Computed values

According to rVV10, a 2D sheet of Pt3NiO8 [R-3m] (number of layers: 1) has a hole conductivity effective mass (directional harmonic mean) of 3.352 m₀.
According to PET-MAD-S 1.6 (machine-learned potential), ScPtAg [P4/nmm] has a formation energy per atom of -0.78 eV/atom.
According to DFT-LDA, the point defect Ge_S in chalcopyrite CuAlS2 [I-42d] (sublattice concentration 1/16) has a calculated maximum bandgap in the neighbourhood of the Fermi energy of 0.781 eV and a calculated E_gap (HOMO-LUMO) of 0.000 eV. In experiments on undoped CuAlS2 (chalcopyrite, I-42d), the band gap is 3.5 eV (direct).
At the hybrid DFT (HSE06) level, the point defect Va_Cs^{0} in Cs2KRhF6 [Fm-3m] (40 atoms per supercell) (remark: doubtful: the run may have ended in a false, metastable or unconverged electronic or spin state) shows a calculated maximum bandgap in the neighbourhood of the Fermi energy of 4.024 eV, a calculated E_gap (HOMO-LUMO) of 0.000 eV and a largest local spin magnetic moment μ_spin of 0.172 μ_B.
At the DFT (PBEsol) level, the point defect Mg_Sc in cubic Laves phase ScIr2 (sublattice concentration 1/8) shows a DOS near EF (about ±0.4 eV) of 0.777 states/eV per atom.
According to MACE-MPA-0 (machine-learned potential), the point defect Va_La^{0} (7-fold site) in La3SbO7 [Cmcm] (44-atom supercell, referenced to the pure elements) has a defect formation enthalpy ΔHf of 11.84 eV.
According to hybrid DFT (HSE06), the point defect Va_Ag^{0} in Ca2YAgSe4 [P2/m] (32-atom supercell, referenced to the pure elements) (remark: doubtful: it includes the strain energy of another functional's geometry) has a defect formation enthalpy ΔHf of 1.26 eV.
According to DFT (PBEsol), the point defect W_Hf (6-fold site) in Hf10VSnSb4 [C2] (sublattice concentration 1/20) has a DOS near EF (about ±0.4 eV) of 0.780 states/eV per atom.
According to DFT (r2SCAN), the (0001) hexagonal Pu2O3 surface (11.7 Å thick film) (remark: doubtful) has a DOS near EF (about ±0.2 eV) of 0.972 states/eV per atom and a spin polarisation of the electronic states near the Fermi level of 100 %.
According to DFT-LDA, the point defect Sb_Se (site 2 of 3) in α-As2Se3 (sublattice concentration 1/24) (remark: doubtful: it includes the strain energy of another functional's geometry) has a substitution energy E_sub of 1.10 eV.
At the DFT (PBEsol) level, the (10-10) CaMgAu2 surface [R-3m] (9.4 Å thick film) shows a DOS near EF (about ±0.2 eV) of 0.422 states/eV per atom.
According to vdW-DF2, the (11-20) Mg2CdHgTe4 surface [P3m1] (6.9 Å thick film) has an ionization energy of 5.50 eV.
According to MACE-MPA-0 (machine-learned potential), a neutral Sr vacancy in Sr2ZrAlO6 [Fm-3m] (30-atom cell, from the pure elements) has a defect formation enthalpy ΔHf of 7.90 eV.
At the hybrid DFT (HSE06) level, Cu4Mg2SiGeSe8 [Amm2] shows a cell volume per atom of 22.5 Å³/atom.
According to HISS, the (10-11) In6Al7 surface [R-3m] (9.5 Å thick film) has a calculated bandgap energy of 0.00 eV.
According to DFT-LDA, ScNbCo2 [P4/mmm] has a net magnetization of 0.00 μ_B/atom.
According to r²SCAN+SOC, the point defect Au_Nb (site 2 of 2) in NbIr [Pmma] (sublattice concentration 1/12) (remark: doubtful: it includes the strain energy of another functional's geometry) has a substitution energy E_sub of 1.15 eV.
According to DFT-LDA, the point defect Va_Ag^{0} in AgSn5 [Fmmm] (24 atoms per supercell) has a DOS near EF (about ±0.4 eV) of 0.453 states/eV per atom.
At the r²SCAN+SOC level, the (0 1 0) Hf3TaNb2C6 surface [C2/m] (4.8 Å thick film) shows a vacuum work function of 3.75 eV.
At the DFT (r2SCAN) level, the point defect Va_C^{0} in TiZrCN [R3m] (28-atom supercell, referenced to the pure elements) shows a defect formation enthalpy ΔHf of 1.53 eV.
At the DFT (PBEsol) level, the (010) surface of HfZr3NbN5 [Imm2] (9.0 Å film) shows a vacuum work function of 2.43 eV.
At the SevenNet-l3i5 (machine-learned potential) level, In substituting for Si in ScPd5Si [P4/mmm] (1 in 4) shows a substitution energy E_sub of 1.96 eV.
At the SG4 level, the point defect Ta_Ir in IrAl3 [P6_3/mmc] (dopant: Ta, 12.5%) shows a DOS near EF (about ±0.4 eV) of 0.223 states/eV per atom.
According to DFT (PBEsol), Y3NiIn5 [P-62m] has a DOS near EF (about ±0.2 eV) of 0.355 states/eV per atom, a G_Hill of 48.46 GPa, an aggregate Young's modulus Y (VRH) of 120.1 GPa, a stiffness matrix element C11 of 132.4 GPa, a stiffness matrix element C12 of 48.02 GPa and a stiffness matrix element C13 of 53.78 GPa.
At the DFT (r2SCAN) level, the (10-11) surface of Ta6Al7 [R-3m] (13.1 Å film) shows a surface energy per unit area of 2.17 J/m^2.
At the PBEsol+DMFT level, HfTi2Zn3 [P4/mmm] shows a long-time d-shell moment in the paramagnet (maximum over sites) of 0.175 μ_B, a largest instantaneous d-shell moment m_inst of 1.739 μ_B and a mass enhancement factor of 1.183.
According to mBEEF, Ti3VAl2C2 [P-3m1] has a DOS near EF (about ±0.4 eV) of 0.424 states/eV per atom.
According to DFT (r2SCAN), K substituting for Sr (site 3 of 3) in SrSiO3 [P-1] (1 in 6) has an a-axis lattice constant of 6.925 Å, a lattice constant b of 6.918 Å, a c lattice constant of 9.906 Å, an average nearest-neighbor distance at the 6-coordinate dopant site of 2.871 Å and a volume change per atom of 1.623 %.
At the PET-OMat-S (machine-learned potential) level, Zn substituting for Al in Ru2CoCu4Al [R3m] (1 in 4) shows a substitution energy E_sub of 0.96 eV.
At the DFT (PBEsol) level, Pd4Pt2CoAl2 [Cm] shows a cell volume per atom of 13.9 Å³/atom.
At the DFT (r2SCAN) level, Zr3AlC [Cmcm] shows a cell volume per atom of 18.2 Å³/atom.
According to MACE-MPA-0 (machine-learned potential), the point defect Va_Mo^{0} (site 2 of 3) in V4Mo5 [C2/m] (in the vanadium-rich limit, using a cell of 36 atoms) has a defect formation enthalpy ΔHf of 3.42 eV.